DFT results

According to r2SCAN meta-GGA, an O atom (bonded to 1 In, 1 Ga and 1 Zn; 3.13 Å from the defect) at an O vacancy (charge +2; the missing O was bonded to 2 Ga and 1 Zn; nearest metals Ga at 2.1 Å, Ga at 2.7 Å, Zn at 2.7 Å, Ga at 3.4 Å and Zn at 3.9 Å) in a-InGaZnO4 (cooling rate 270 K/ps) (remark: not checked against measurements; a learned potential made the glass; without the cell's charged background, about 0.2 eV higher per unit of positive charge; with the core hole its sign may differ) has an initial-state chemical shift of the O 1s binding energy from its mean in the defect-free film of -0.13 eV and a defect-induced initial-state shift in the O 1s binding energy of the same atom of -0.19 eV.